alpha-O (C2/m) (at 6 GPa) was studied in HSE06+D3, where its relative change in volume ΔV/V0 equals -33.18 %. CaZrN2 (R-3m) (under 8 GPa) was studied in r2SCAN meta-GGA, where its relative change in volume ΔV/V0 equals -4.100 %. Within HSE06+D3, InGaSe2 (P3m1) (under 1 GPa) is found to have a relative change in volume ΔV/V0 of -4.003 %. CaNi3Al2 (P6/mmm) (under 4 GPa) was studied in r2SCAN meta-GGA, where its relative change in volume ΔV/V0 equals -3.227 %. Within r2SCAN meta-GGA, Ga2AlN2As (P3m1) (under 4 GPa) is found to have a relative change in volume ΔV/V0 of -2.913 %. Within r2SCAN meta-GGA, AlBP2 (R3m) (under 4.5 GPa) is found to have a relative change in volume ΔV/V0 of -3.762 %. MoSiGe (P3212) (at 9 GPa) was studied in HSE06 hybrid DFT, where its relative change in volume ΔV/V0 equals -3.860 %. TaVCu6Zn4 (I4/mmm) (at 15 GPa) was studied in r2SCAN meta-GGA, where its relative change in volume ΔV/V0 equals -7.933 %.